Calculated properties

| Compound | Symmetry | System | Functional | Remark | Lowest principal component of the activation elastic dipole tensor, transition state minus the orientation average of the ground state (positive if the crystal expands) [eV] | Intermediate principal component of the activation elastic dipole, saddle point minus orientation-averaged ground state (positive if it expands the crystal) [eV] | Largest eigenvalue of ΔP_ij = P_ij(saddle) − ⟨P_ij(ground state)⟩ averaged over orientations (positive for lattice expansion) [eV] |
|---|---|---|---|---|---|---|---|
| monoclinic HfO2 | P2_1/c | diffusion of interstitial Ag, path: the lowest for long-range travel, charge +1 | r2SCAN | a rival form or path lies close; not checked against measurements | 1.2 | 10.7 | 16.0 |
| alpha-Al2O3 | R-3c | migration of the Cl_O–v_O pair, path: the lowest for long-range travel within one plane, charge +1 | HSE06 | a rival form or path lies close; not checked against measurements | -1.3 | 11.5 | 13.8 |
| bixbyite In2O3 | Ia-3 | diffusion of interstitial Li, path: the lowest for long-range travel, charge +1 | PBEsol | not checked against measurements | -4.4 | 0.9 | 2.2 |
| wurtzite GaN | P63mc | Fe migration by the interstitial mechanism, path: the lowest for long-range travel within one plane, charge +2 | r2SCAN | the supercell may bias an open shell's anisotropy; not checked against measurements | 0.6 | 2.9 | 6.3 |
| 4H-SiC | - | diffusion of interstitial Fe, path: the lowest for long-range travel within one plane, charge +2 | PBEsol | a change of spin could lower the barrier; a rival form or path lies close; the supercell may bias an open shell's anisotropy; not checked against measurements | 3.0 | 12.9 | 22.7 |
| wurtzite AlN | P6_3mc | migration of the Ga_Al–v_Al pair, path: the lowest for long-range travel within one plane, charge -3 | r2SCAN | a rival form or path lies close; not checked against measurements | -13.9 | -1.7 | 4.5 |
| orthorhombic NiSi | Pnma | migration of the Pt_Ni–v_Ni pair, path: the lowest for long-range travel along one line | PBEsol | a rival form or path lies close; not checked against measurements | 1.3 | 3.5 | 6.4 |
| diamond cubic Si | - | diffusion of interstitial W, path: the lowest for long-range travel, charge +1 | PBEsol | a change of spin could lower the barrier; the same calculation in r2SCAN missed its lab check | 4.7 | 4.7 | 12.2 |